compound, case, method, remark, result
α-cristobalite SiO2(101) surface with 4.9 single silanol groups per nm², "N atom (in C4H14N3Zr; bonded to 2 C and Zr; one of 2 alike) of the adsorbed product of the step O-Zr(NMe2)3* + NH3 → O-Zr(NH2)(NMe2)2* + HNMe2 (earlier: Zr(NMe2)4 binds at O-H and loses NMe2 as HNMe2), coverage 0.61 per nm²", HSE06 ΔSCF on r²SCAN+rVV10 geometries, not checked against measurements; the product may have lower forms, core-level shift (CLS) of N 1s relative to N with 2 C and one Zr as bonded neighbours in the isolated Zr(NMe2)4 molecule 0.16 eV
amorphous Al2O3 with 7.2 OH per nm², "N atom (bonded to 2 C and Mo, and to Al of the surface) of intact adsorbed Mo(NMe2)4, coverage 0.90 per nm²", HSE06 ΔSCF on r²SCAN+rVV10 geometries, "not checked against measurements; one small patch, and a learned potential made the glass; the surface is metastable, as it has a lower form; at best metastable, as a reacted form is lower", core-level N 1s binding-energy shift (relative to N bonded to 2 C and Mo in gaseous Mo(NMe2)4) 0.66 eV
(0001) face of ruthenium with 25% of its hcp hollows filled by oxygen in a 2×2 superstructure, "N atom (in H4NSi3; bonded to 3 Si, and to 2 Ru of the surface) of reacted trisilylamine (split into H4NSi3 (on O and Ru) and 5 × H (on Ru)), coverage 0.99 per nm²", RPBE ΔSCF on r²SCAN+rVV10 geometries, not checked against measurements; other products may be lower, XPS chemical shift of N 1s vs. N bonded to 3 Si in SiH3(NSi2H6)(g) (adsorbate-free surface work function added) -1.41 eV
bare (-111) surface of monoclinic HfO2, "N atom (in C4H12NSi; bonded to 2 C and Si, and to Hf of the surface) of reacted SiMe2(NMe2)2 (split into C4H12NSi (on Hf and O) and C2H6N (on Hf)), coverage 0.76 per nm²", PBEsol ΔSCF on r²SCAN+rVV10 geometries, not checked against measurements; other products may be lower, nitrogen 1s core-level shift (CLS) vs. the N atom with 2 C and one Si as nearest neighbours in the free SiMe2(NMe2)2 molecule 0.93 eV
c-boron nitride, "V(N), charge +3, atom: N with 4 B at 1.46 to 1.64 Å, 2.5 Å from the defect", HSE06 ΔSCF on r²SCAN geometries, such values missed their lab check, N 1s binding energy shift with respect to the pristine bulk 2.19 eV
β-silicon nitride, "(C(N) + Ti(Si)) complex, charge -1, on the N site with 3 Si at 1.73 to 1.74 Å, atom: N with 2 Si at 1.68 to 1.69 Å and 1 Ti at 1.91 Å, 1.9 Å from the defect", HSE06 ΔSCF on r²SCAN geometries, such values missed their lab check, N 1s BE shift referenced to the same crystallographic site in the pristine host -1.42 eV; N 1s binding energy minus its site-averaged value in the defect-free lattice -1.72 eV
pristine Mo(110), "N atom (in C2H6N; bonded to 2 C, and to 2 Mo of the surface; one of 2 alike) of reacted Sn(NMe2)4 (split into C4H12N2Sn (on Mo) and 2 × C2H6N (on Mo)), coverage 0.89 per nm²", PBEsol ΔSCF on r²SCAN+rVV10 geometries, not checked against measurements; other products may be lower, "N 1s core-electron binding energy shift (ΔCEBE) relative to N attached to 2 C and one Sn in gaseous TDMASn, corrected by adding the work function of the surface without adsorbates -0.20 eV"
gallium nitride, "(F(N) + H(i)) complex, charge +1, atom: N with 4 Ga at 1.91 to 1.97 Å, 3.3 Å from the defect", PBEsol ΔSCF on r²SCAN geometries, such values missed their lab check, N 1s binding energy shift with respect to the pristine bulk 0.62 eV
bare (100) face of TiN, "N atom (bonded to 2 C, and to Ti of the surface) of intact adsorbed imidazole, coverage 0.86 per nm²", RPBE ΔSCF on r²SCAN+rVV10 geometries, not checked against measurements; the hole is probably overscreened in this small cell, "core-level N 1s binding-energy shift (relative to N bonded to 2 C in gaseous imidazole, after adding the adsorbate-free surface's work function) -1.80 eV"
pristine CoSi2(111) terminated by a complete Si–Co–Si triple layer, "N atom (bonded to 2 C and Zr) of intact adsorbed Zr(NMe2)4, coverage 0.91 per nm²", r²SCAN ΔSCF on r²SCAN+rVV10 geometries, not checked against measurements; the hole is probably overscreened in this small cell, "N 1s core-level shift (CLS) referenced to N bonded to 2 C and Zr in a free Zr(NMe2)4 molecule, with the adsorbate-free substrate's work function added 0.50 eV; final-state (screening) part of the N 1s shift (relative to N bonded to 2 C and Zr in gaseous Zr(NMe2)4, after adding the adsorbate-free surface's work function) -1.66 eV"
beta-gallium oxide, "N(i), charge +3, atom: N with 3 O at 1.39 to 1.44 Å and 2 Ga at 2.29 to 2.30 Å, part of the defect", PBEsol ΔSCF on r²SCAN geometries, "such values missed their lab check; metastable, as the same atoms form a lower defect", N 1s BE shift referenced to the nitrogen-on-oxygen defect with charge -1 8.83 eV
bare (10-10) face of AlN, "N atom (in C2H6N; bonded to 2 C, and to Al of the surface) of reacted SiH(NMe2)3 (split into C4H13N2Si (on Al and N) and C2H6N (on Al)), coverage 1.08 per nm²", HSE06 ΔSCF on r²SCAN+rVV10 geometries, not checked against measurements; other products may be lower, N 1s binding energy shift with respect to N bound to 2 C and one Si in gaseous tris(dimethylamino)silane -1.28 eV